DFT results

We ran PBEsol on φ-In₂Ag (ε_biax = -3% in the (001) plane) (remark: without LO-TO splitting) and found that its highest optical phonon frequency at Γ is 171 cm^-1.

We ran SOGGA on AlB₂P₃ [P3m1, no. 156] (at p = 4 GPa) (remark: without LO-TO splitting) and found that its highest optical phonon frequency at Γ is 762 cm^-1.